Simulation summary

## bare Si(100), with buckled dimers (p(2×2)), Cr atom (bonded to 6 C) of intact adsorbed Cr(CO)6, coverage 0.85 per nm²
PBEsol ΔSCF on r²SCAN+rVV10 geometries results
remark: its lab check passed, but had no case like this; its calibration, in a metal, may not carry over; less sure, as electrons probably drifted into a level that the hole pulls down; less sure for a transition metal in a compound
E_B(Cr 2p3/2) (adsorbate-free surface E_vac = 0, calibrated to one experimental line): 580.06 eV

## isolated slab with 8 metal-atom layers built from bulk ferroelectric Pca21 HfO2 in the (101) orientation, polar axis c, with 2 × (O replaced by 2 F) on each face per 36 Å² cell
r²SCAN+rVV10 results
remark: not checked against measurements; it may have no barrier to the lower form; only metastable; the k-mesh can miss a band edge
bulk-referenced electron affinity (positive polarization face): 3.47 eV
χ (bulk CBM, P⁻ surface): 5.10 eV

## a-InGaZnO4 obtained at a quenching rate of 270 K ps⁻¹, O atom (of a hydroxyl; neighbours Zn at 2.09 Å (which has 4 O), In at 2.18 Å (5 O), In at 2.23 Å (5 O); H at 1.027 Å; 1.03 Å from the defect) at interstitial H (charge +1; as a hydroxyl; nearest metals In at 2.4 Å, In at 2.6 Å, Zn at 2.8 Å, Zn at 2.8 Å and Ga at 2.8 Å)
r²SCAN with half a core hole results
remark: such values missed their lab check; a learned potential made the glass
chemical shift of the O K absorption edge onset vs. the same atom with the defect absent: 1.86 eV
O K-edge XAS centroid shift vs. the same atom in the defect-free structure: 1.28 eV

## (0001) face of α-quartz (SiO2) carrying 9.7 geminal silanol groups per square nanometre, ordered monolayer of the silanetriol C2H8O3Si (O-H* + R-Si(OH)3 → O-Si(OH)2R* + H2O, R = ethyl), 3.25 molecules per nm², 2 per cell
r²SCAN+rVV10 on rev-vdW-DF2 geometries results
remark: not checked against measurements; the silanes aren't cross-linked
energy change per molecule on reaction of the gas with the uncoated surface (negative if energy is released): -0.66 eV

## amorphous SiO2 capacitor with Ru(0001) electrodes and 1.1 excess O atoms per nm², O atom (bonded to 2 Si at 1.60 to 1.62 Å with an angle of 157°; 3.8 Å into the amorphous SiO2 from the electrode's outer plane) in a stack
PBEsol ΔSCF on r²SCAN geometries results
remark: atoms' shifts narrowly missed their lab check; one small model of the interface; the oxide's binding energies are probably too high
XPS binding energy of O 1s with respect to the Fermi level, calibrated to a single experimental line: 532.14 eV

## TiN (space group Fm-3m), Co impurity, rich limits set by the pure elements or spontaneous vacancies, ignoring other compounds
r²SCAN results
remark: this method missed its lab check
equilibrium activation energy Q for diffusion via Ti vacancies in the Ti-rich limit, measured from its lowest-energy site: 5.31 eV
equilibrium E_a for N-vacancy-assisted diffusion from the ground-state site, Ti-rich: 2.94 eV
equilibrium E_a for Ti-vacancy-assisted diffusion from the ground-state site, N-rich: 3.10 eV
equilibrium activation energy Q for diffusion via N vacancies in the N-rich limit, measured from its lowest-energy site: 9.58 eV

## C2H4(ads) on clean Cu(111), coverage 1.14 per nm², intact
r²SCAN+rVV10 results
remark: this method missed its lab check
adsorption energy (negative if bound): -0.63 eV

## (10-10) surface of AlN with one NH2 group bound to each outermost aluminum atom and one hydrogen atom to each outermost nitrogen atom, surface N atom (bonded to 3 Al, and to Al of the adsorbate; 1.7 Å below the adsorbate-free surface's top heavy atom) beside the adsorbed product of the step N-H* + AlMe2(OiPr) → N-AlMe(OiPr)* + CH4, coverage 1.08 per nm²
PBEsol ΔSCF on r²SCAN+rVV10 geometries results
remark: its lab check passed, but had no case like this; the product may have lower forms
E_B(N 1s) (adsorbate-free surface E_vac = 0, calibrated to one experimental line): 401.05 eV
N 1s CLS relative to the substrate component: 0.11 eV